First-principles data

We ran PBE0 on a Fe_Mo center (site 1 of 2) in orthorhombic ordered W0.5Mo0.5S1.5Se0.5 (Imm2, no. 44) (1 out of 4) (remark: doubtful: the moment doesn't fit the electron count, so bands are partly filled on this k-mesh) and found that its computed widest band gap in the vicinity of the Fermi level is 0.463 eV, its computed occupied-unoccupied gap is 0.000 eV, its total spin moment per cell is 2.5 μB and its maximum site-projected spin moment is 3.197 μB.

We ran HSE06 hybrid DFT on Ti substituting for Ta in KNaTa2O6 (Amm2) (1 in 6) (remark: doubtful: the moment doesn't fit the electron count, so bands are partly filled on this k-mesh) and found that its computed widest band gap in the vicinity of the Fermi level is 3.397 eV, its computed occupied-unoccupied gap is 0.000 eV, its total spin moment per cell is 0.500 μB and its maximum site-projected spin moment is 0.069 μB.

We ran r2SCAN meta-GGA on monoclinic HfCaGeO5 (C2/c, no. 15) and found that its computed widest band gap in the vicinity of the Fermi level is 4.519 eV and its computed occupied-unoccupied gap is 4.519 eV.

When a neutral As_i center in monoclinic Ga5InP5As (Cm, no. 8) (36 atoms per supercell) is calculated with HSE06 hybrid DFT, the computed widest band gap in the vicinity of the Fermi level is 0.694 eV and the computed occupied-unoccupied gap is 0.000 eV.